Formula	Symmetry	Case	Functional	Result	observed
Cd7Pb	P4/mmm	-	GGA-PBEsol	density of states within about 0.2 eV of the Fermi level 0.372 states/eV per atom	-
Rh	Fm-3m	-	optB88-vdW	density of states within about 0.2 eV of the Fermi level 1.373 states/eV per atom; mean Fermi velocity 5.886 10⁵ m/s; shear modulus (Hill average) 148.8 GPa; Young's modulus (Hill average) 375.0 GPa; elastic constant C11 409.9 GPa; elastic constant C12 185.7 GPa	shear modulus = 150 GPa (298 K), Young's modulus = 378 GPa, C11 = 413 GPa (single crystal), C12 = 194 GPa (fcc, 300 K)
antiperovskite ZnCo₃C	-	-	TPSS	density of states within about 0.2 eV of the Fermi level 0.562 states/eV per atom; spin polarisation near the Fermi level -54.63 %; largest spin moment on one atom 0.404 μB	-
hexagonal HfTiN₂	#187	-2% biaxial strain parallel to (112̄0)	DFT-LDA	density of states within about 0.2 eV of the Fermi level 0.238 states/eV per atom	-
tetragonal PtGe₂	#139	-	vdW-DF-cx	density of states within about 0.2 eV of the Fermi level 0.562 states/eV per atom; mean Fermi velocity 6.118 10⁵ m/s	-
trigonal CoAuZn₃	#156	-	r²SCAN	density of states within about 0.2 eV of the Fermi level 0.580 states/eV per atom	-
trigonal Ge₂Ni₂O₅	#164	-	rev-vdW-DF2	density of states within about 0.2 eV of the Fermi level 0.726 states/eV per atom; spin polarisation near the Fermi level -28.80 %; largest spin moment on one atom 0.878 μB	-
K2MoCl6	Fm-3m	+2.25% biaxial strain in the (111) plane	GGA-PBE	density of states within about 0.2 eV of the Fermi level 0.577 states/eV per atom; spin polarisation near the Fermi level 100 %; largest spin moment on one atom 1.695 μB	-